formula; case; theory; remark; excess energy per surface area (mean of both faces, relative to the crystal and free H2O at 0 K) [J/m²]; energy relative to the bulk monoclinic (P21/c) phase and free H2O at 0 K [meV per cation]
substrate-free HfO₂ film 6 cation layers thick, cut parallel to the (001) plane of the tetragonal P42/nmc crystal; indexed on a 3.6 × 3.6 × 5.2 Å cell, with 4 H2O taken up on each face per 25 Å² cell; PBEsol on r2SCAN+rVV10 geometries; "not checked against measurements; the film left that phase as it relaxed, and what it became depends on the search"; -1.379; -229.8